{"compound": "Hf3Zn11 (123) surface", "space_group": "Immm, No. 71", "method": "r2SCAN", "surface energy [J/m²]": 1.52}
{"compound": "HfMnSi (201) surface", "space_group": "Pnma, No. 62", "method": "r2SCAN", "surface energy [J/m²]": 2.37}
{"compound": "Ta4Mn5CoAl2 (112) surface", "space_group": "P-4m2, No. 115", "method": "r2SCAN", "surface energy [J/m²]": 2.50}
{"compound": "NaMn3AlO8 (02-21) surface", "space_group": "R-3m, No. 166", "method": "r2SCAN", "remark": "may be polar", "surface energy [J/m²]": 1.33}
{"compound": "In3SnGeBiAs2", "space_group": "R3m", "system": "(11-20) surface", "method": "r2SCAN", "surface energy [J/m²]": 0.50}
{"compound": "rock-salt SnS", "space_group": "Fm-3m", "system": "(210) surface", "method": "r2SCAN+rVV10", "surface energy [J/m²]": 0.28}
{"compound": "Ti4Cr2InGe (001) surface", "space_group": "P-4m2, No. 115", "method": "r2SCAN", "surface energy [J/m²]": 1.85}
{"compound": "Ti4N (010) surface", "space_group": "Cmmm, No. 65", "method": "r2SCAN", "surface energy [J/m²]": 2.21}
{"compound": "Fe2Ni (012) surface", "space_group": "Pnma, No. 62", "method": "r2SCAN", "surface energy [J/m²]": 2.46}
{"compound": "CoIr", "space_group": "P-6m2", "system": "(10-10) surface", "method": "r2SCAN", "surface energy [J/m²]": 2.37}
{"compound": "rhodium monoboride (103) surface", "space_group": "I41md, No. 109", "method": "r2SCAN", "surface energy [J/m²]": 1.84}
{"compound": "Ti3N2 (11-20) surface", "space_group": "R-3c, No. 167", "method": "r2SCAN", "surface energy [J/m²]": 2.70}